[r2SCAN+D3(BJ)-ATM] K2YO6Cl (space group Fm-3m): ΔEf = -1.25 eV atom⁻¹
[PET-MAD-S 1.6 (machine-learned potential)] Au2Si (space group Cmc21): ΔEf = 0.05 eV atom⁻¹
[r2SCAN+D3(BJ)] Li2SrPbSb2 (space group P-3m1): ΔEf = -0.77 eV atom⁻¹
[HSE] Ba3SiO5 (space group I4/mcm) (remark: doubtful: it includes the strain energy of another functional's geometry): ΔEf = -2.97 eV atom⁻¹
[r²SCAN] Ba4CaSe5 (space group I4/mmm): ΔEf = -2.33 eV atom⁻¹
[GGA-PBEsol] In2GeTe (space group I-42d): ΔEf = -0.10 eV atom⁻¹
[SCAN] Ba2CaMgZn2Se6 (space group C2/m) (remark: doubtful: it includes the strain energy of another functional's geometry): ΔEf = -1.65 eV atom⁻¹
[LDA] LaCuO2 (space group Pmma): ΔEf = -2.22 eV atom⁻¹
[LDA] Ca3AlO (space group Pm-3m): ΔEf = -1.47 eV atom⁻¹
[LDA] Cd2HgS2Te (space group I-4m2): ΔEf = -0.42 eV atom⁻¹
[r2SCAN+SOC] VTi3C4 (space group I4/mmm): ΔEf = -0.93 eV atom⁻¹
[PBEsol+D3(BJ)] BAlIn2N3P (space group Amm2) (remark: doubtful: it includes the strain energy of another functional's geometry): ΔEf = -0.36 eV atom⁻¹
[rSCAN] MgBeSn2As4 (space group I-4): ΔEf = -0.32 eV atom⁻¹
[MS-PBEl] VWGe2Si2 (space group P4mm): ΔEf = -0.22 eV atom⁻¹
[PET-OMat-S (machine-learned potential)] Ir2Cu2Ag (space group C2/m): ΔEf = 0.09 eV atom⁻¹
[HSE] Tl2SrSnTe4 (space group I-42m): ΔEf = -0.70 eV atom⁻¹
[GGA-PBEsol] Ga3B2As4Sb (space group R3m): ΔEf = 0.09 eV atom⁻¹
[r²SCAN] Cu2S3 (space group Fdd2): ΔEf = -0.11 eV atom⁻¹
[r2SCAN+SOC] Sr5CaAg4Li2 (space group C2/m) (remark: doubtful: it includes the strain energy of another functional's geometry): ΔEf = -0.15 eV atom⁻¹
[AM05] ReNbB2 (space group Amm2): ΔEf = -0.55 eV atom⁻¹
[LDA] C2H3CuClN (space group P21/m): ΔEf = -0.14 eV atom⁻¹
[GGA-PBEsol] ZrCu6Al (space group P4/mmm): ΔEf = -0.06 eV atom⁻¹
[revTPSS] YCoSi (space group P4/nmm) (remark: doubtful: it includes the strain energy of another functional's geometry): ΔEf = -0.81 eV atom⁻¹
[r²SCAN] La2Al2S (space group R-3m): ΔEf = -1.29 eV atom⁻¹